Calculated properties

orthorhombic GaCu4Ge [No. 74] was studied in BEEF-vdW, where its near-Fermi-level density of states (DOS, window half-width ≈ 0.4 eV) equals 0.247 states/eV per atom.
Fe substituting for Mn (14-fold site) in Mn4Co5Ni [P4/mmm] (25% Fe) was studied in vdW-DF2, where its near-Fermi-level density of states (DOS, window half-width ≈ 0.4 eV) equals 1.060 states/eV per atom, its spin polarization around the Fermi energy equals -8.32 %, its total spin moment per cell equals 20.08 Bohr magnetons and its maximum site-projected spin moment equals 3.048 Bohr magnetons.
ZrTiN [C2/m] was studied in DFT-HSE06, where its near-Fermi-level density of states (DOS, window half-width ≈ 0.4 eV) equals 0.493 states/eV per atom.
A substitutional gallium impurity at the gold site (Ga_Au) in hexagonal AuV4C3 [No. 194] (25% Ga doping) was studied in DFT-PBEsol, where its near-Fermi-level density of states (DOS, window half-width ≈ 0.4 eV) equals 0.508 states/eV per atom.
Within DFT-PBEsol, a substitutional cobalt impurity at the iridium site (Co_Ir) (site 2 of 2) in orthorhombic Ir4MnV3 [No. 65] (site fraction 1/16) (remark: doubtful) is found to have a near-Fermi-level density of states (DOS, window half-width ≈ 0.4 eV) of 0.904 states/eV per atom, a spin polarization around the Fermi energy of -0.17 %, a total spin moment per cell of 2.216 Bohr magnetons and a maximum site-projected spin moment of 1.779 Bohr magnetons.
Within HSE06+D3(BJ), a substitutional antimony impurity at the tellurium site (Sb_Te) in trigonal TaHfSe3Te [No. 156] (site fraction 1/4) is found to have a near-Fermi-level density of states (DOS, window half-width ≈ 0.4 eV) of 0.302 states/eV per atom.
Within BEEF-vdW, a neutral sulfur vacancy (V_S) (site 1 of 7) in monoclinic Mo2Nb2S7Se [No. 6] (24-atom supercell) is found to have a near-Fermi-level density of states (DOS, window half-width ≈ 0.4 eV) of 0.515 states/eV per atom.
Within DFT-HSE06, Ta4CdRh11 [Ama2] (far pair) is found to have a near-Fermi-level density of states (DOS, window half-width ≈ 0.4 eV) of 0.398 states/eV per atom.
ZrPdAs [P31m] was studied in r²SCAN-L, where its near-Fermi-level density of states (DOS, window half-width ≈ 0.4 eV) equals 0.615 states/eV per atom.
hexagonal Al2CaSi2 [No. 194] was studied in SOGGA, where its near-Fermi-level density of states (DOS, window half-width ≈ 0.4 eV) equals 0.220 states/eV per atom.
Within DFT-PBEsol, a substitutional gold impurity at the cobalt site (Au_Co) (next to 6 Al and 6 Co) in rhombohedral Al2Co2Ti [No. 160] (site fraction 1/14) is found to have a near-Fermi-level density of states (DOS, window half-width ≈ 0.4 eV) of 0.972 states/eV per atom, a spin polarization around the Fermi energy of -13.91 %, a total spin moment per cell of 6.869 Bohr magnetons and a maximum site-projected spin moment of 0.706 Bohr magnetons.
rhombohedral ZnCo4Si3 [No. 146] was studied in DFT-r2SCAN, where its near-Fermi-level density of states (DOS, window half-width ≈ 0.4 eV) equals 0.366 states/eV per atom, its spin polarization around the Fermi energy equals -25.76 % and its maximum site-projected spin moment equals 0.693 Bohr magnetons.
Within DFT-PBEsol, Al substituting for Si in Mn2Ni3Si [P63/mmc] (1 in 6) is found to have a near-Fermi-level density of states (DOS, window half-width ≈ 0.4 eV) of 0.710 states/eV per atom, a spin polarization around the Fermi energy of -24.23 %, a total spin moment per cell of 47.59 Bohr magnetons and a maximum site-projected spin moment of 3.472 Bohr magnetons.
Within HSE03, a substitutional magnesium impurity at the scandium site (Mg_Sc) in hexagonal Ir3ScB2 [No. 191] (25% Mg doping) (remark: doubtful: the cells may differ in a second way, such as a distortion that only some of them made, so their differences needn't come from the stated change) is found to have a near-Fermi-level density of states (DOS, window half-width ≈ 0.4 eV) of 0.143 states/eV per atom.
Co substituting for Pt (site 4 of 4) in La7RuPt4 [Cm] (1 in 12) was studied in DFT-r2SCAN, where its near-Fermi-level density of states (DOS, window half-width ≈ 0.4 eV) equals 0.716 states/eV per atom.
Within DFT-PBEsol, neutral tantalum on the nickel site (Ta_Ni) in hexagonal Ni3Ta [No. 194] (24-atom supercell) is found to have a near-Fermi-level density of states (DOS, window half-width ≈ 0.4 eV) of 0.627 states/eV per atom.
A substitutional hafnium impurity at the titanium site (Hf_Ti) in orthorhombic RuTiSi [No. 62] (site fraction 1/8) was studied in DFT-r2SCAN, where its near-Fermi-level density of states (DOS, window half-width ≈ 0.4 eV) equals 0.434 states/eV per atom.
A substitutional iron impurity at the palladium site (Fe_Pd) (site 3 of 5) in tetragonal CuPd14Ta [No. 123] (site fraction 1/28) was studied in r²SCAN+rVV10 (remark: doubtful: the average over energy may be far from the value at the Fermi level itself, and can even change the other way), where its near-Fermi-level density of states (DOS, window half-width ≈ 0.4 eV) equals 0.861 states/eV per atom.
Within DFT-PBEsol, triclinic Zn3Au2Cu16Pt3 [No. 1] (dopants close together) is found to have a near-Fermi-level density of states (DOS, window half-width ≈ 0.4 eV) of 0.350 states/eV per atom.
Within DFT-HSE06, a neutral Ru-on-Se antisite (site 1 of 4) in Ta3RuSe8 [Cm] (24-atom cell) is found to have a near-Fermi-level density of states (DOS, window half-width ≈ 0.4 eV) of 0.379 states/eV per atom.
Within r²SCAN+SOC, neutral magnesium on the palladium site (Mg_Pd) (site 3 of 5) in tetragonal Pd12Zr3Mg [No. 123] (32-atom supercell) is found to have a near-Fermi-level density of states (DOS, window half-width ≈ 0.4 eV) of 0.173 states/eV per atom.
orthorhombic IrBaS2 [No. 63] was studied in DFT-r2SCAN, where its near-Fermi-level density of states (DOS, window half-width ≈ 0.4 eV) equals 0.439 states/eV per atom.
Within vdW-DF2, Ti3InO [Cmcm] is found to have a near-Fermi-level density of states (DOS, window half-width ≈ 0.4 eV) of 0.694 states/eV per atom.
Within rVV10, tetragonal Pd3Pt12Cr [No. 123] is found to have a near-Fermi-level density of states (DOS, window half-width ≈ 0.4 eV) of 1.413 states/eV per atom, a spin polarization around the Fermi energy of 13.51 % and a maximum site-projected spin moment of 2.389 Bohr magnetons.
A substitutional rhenium impurity at the aluminum site (Re_Al) in cubic AlV3 [No. 223] (site fraction 1/8) was studied in r²SCAN+D3(BJ)-ATM, where its near-Fermi-level density of states (DOS, window half-width ≈ 0.4 eV) equals 1.259 states/eV per atom.
Within optPBE-vdW, orthorhombic B3AlSb3As [No. 25] is found to have a near-Fermi-level density of states (DOS, window half-width ≈ 0.4 eV) of 0.061 states/eV per atom.
Within DFT-r2SCAN, a substitutional germanium impurity at the indium site (Ge_In) in cubic InNi4U [No. 216] (site fraction 1/4) is found to have a near-Fermi-level density of states (DOS, window half-width ≈ 0.4 eV) of 1.044 states/eV per atom and a maximum site-projected spin moment of 1.510 Bohr magnetons.
orthorhombic ZnCu3Ca2 [No. 69] was studied in DFT-PBEsol, where its near-Fermi-level density of states (DOS, window half-width ≈ 0.4 eV) equals 0.461 states/eV per atom.
A neutral Al vacancy (site 3 of 4) in WMoPtAl9 [P312] (36-atom cell) was studied in optPBE-vdW, where its near-Fermi-level density of states (DOS, window half-width ≈ 0.4 eV) equals 0.484 states/eV per atom.
Neutral scandium on the phosphorus site (Sc_P) in tetragonal Rh5Sc2P2 [No. 123] (36-atom supercell) was studied in MGGAC, where its near-Fermi-level density of states (DOS, window half-width ≈ 0.4 eV) equals 0.502 states/eV per atom.
A neutral Al vacancy (site 2 of 3) in Rh4PtAl5 [P4/mmm] (40-atom cell) was studied in optPBE-vdW, where its near-Fermi-level density of states (DOS, window half-width ≈ 0.4 eV) equals 0.311 states/eV per atom.
Within DFT-r2SCAN, a neutral strontium vacancy (V_Sr) (next to 12 Pt and 4 Sr) in monoclinic Pt8YSr3 [No. 8] (36-atom supercell) is found to have a near-Fermi-level density of states (DOS, window half-width ≈ 0.4 eV) of 0.562 states/eV per atom.